DFT results

slab model of the antipolar orthorhombic Pbca Hf$_{0.5}$Zr$_{0.5}$O$_{2}$ (010) surface (free-standing, 6 cation layers), top and bottom each with 2 replacement(s) of one O by 2 F per 51 Å² cell, alternating atomic layers of Hf and Zr, (hkl) in the 10.0 × 5.2 × 5.1 Å setting; r2SCAN+rVV10 (remark: not checked against measurements; the bare film is only metastable); substitution energy per O replaced with 2 F, relative to the clean slab, with HF as reactant and H$_{2}$O as by-product (negative if exothermic) -3.135 eV; ionisation energy minus that of the adsorbate-free film (taken from the bulk valence band edge, mean of both sides) -0.33 eV
unsupported 6-cation-layer (001) slab cleaved from ferroelectric o-ZrO$_{2}$ (Pca21), c as polar axis, positive polar surface decorated with F⁻ and negative one with H⁺, areal density 1 per 27 Å² each; HSE06 on r2SCAN+rVV10 geometries (remark: not checked against measurements; rough, as the bare film leaves this phase); formation energy per pair of surface charges from the clean film and HF (negative when energetically favoured) -0.673 eV
freestanding (001)-oriented tetragonal HfO$_{2}$ (P42/nmc) thin film with a thickness of 6 cation layers, indexed in a 3.6 × 3.6 × 5.2 Å basis, double-sided NH$_{3}$ adsorption, 2 per side per 25 Å² cell; LDA on r2SCAN+rVV10 geometries (remark: not checked against measurements; the bare film is only metastable; it may have no barrier to the lower form; only metastable); mean NH$_{3}$ uptake energy per molecule, relative to the adsorbate-free film (negative if downhill) -1.232 eV
a free-standing (0001) film of 6 cation layers cut from wurtzite (P63mc) AlN, 2×2 cell, with 2 × (Cl⁻ added on the positive face and H⁺ added on the negative face) per 33 Å² cell; LDA on r2SCAN+rVV10 geometries (remark: not checked against measurements; includes the effect of the field from its faces' net charge; the bare film is only metastable); formation energy per pair of surface charges from the clean film and HCl (negative when energetically favoured) -5.955 eV